Computed values

| compound | symmetry | system | method | result |
|---|---|---|---|---|
| CuAgBa2 | Pmc2_1 | La on the Ba site (next to 4 Ag and 3 Cu), sublattice concentration 1/16 | DFT-r2SCAN | lattice constant a 4.766 Å; lattice constant b 6.546 Å; lattice constant c 8.633 Å; mean distance from the doped site to its 7 nearest neighbours 3.320 Å; change in volume per atom -1.472 % |
| FeMoTi6 | I4/mmm | - | DFT-r2SCAN | lattice constant a 4.358 Å; lattice constant c 13.29 Å |